DFT results

## indium niobate (P2/c, monoclinic), at p = 2 GPa
hybrid DFT (HSE06) results
theoretical band gap: 4.92 eV

## ZnMg2O3 (Cmcm, orthorhombic)
hybrid DFT (HSE06) results
theoretical band gap: 3.76 eV

## GeGaAsS (P3m1, trigonal)
DFT-LDA results
theoretical band gap: 0.34 eV

## LuNaPoTe (P3m1, trigonal), periodic 3/3 multilayer
hybrid DFT (HSE06) results
theoretical band gap: 1.50 eV

## Zn5S2Te3 (R3m, rhombohedral)
HSEsol results
theoretical band gap: 1.17 eV

## Al5Mn (P-62m, hexagonal), ε_biax = +0.5% in the (0001) plane
MN12-SX results
theoretical band gap: 0.00 eV

## In2GaP3 (I-4m2), at 1 GPa
hybrid DFT (HSE06) results
theoretical band gap: 1.71 eV

## Hg2Cd2SeTe3 (P3m1, trigonal)
hybrid DFT (HSE06) results
theoretical band gap: 0.26 eV

## Co2ZrLa (P4/mmm, tetragonal)
hybrid DFT (HSE06) results
theoretical band gap: 0.00 eV

## Rh2Ta (Cmmm, orthorhombic), +1.6% biaxial strain in (001), no Poisson relaxation
DFT (r2SCAN) results
theoretical band gap: 0.00 eV

## B4AlSb3As2 (Imm2), +1.5% uniaxial strain along [001]
SCAN+rVV10 results
theoretical band gap: 0.00 eV

## HfZr3CN3 (Pm-3m)
DFT (PBEsol) results
theoretical band gap: 0.00 eV